Calculated properties

CsAgO (Cmcm), on the lattice of CsAuO by PBE0@PBE -> theoretical band gap 3.6 eV
W2TiVO8 (Immm, No. 71) by PBE (remark: not the ground state; without LO-TO splitting) -> top optical phonon 716 cm-1
TiZr2NbSi4 (Pmmm, No. 47), -2.4% equibiaxial strain in (001) by PBEsol -> theoretical band gap 0.0 eV
CaTiO3 (calcium titanate) (R3m, No. 160) by AM05 -> energy relative to the P4mm structure 2.52 meV/atom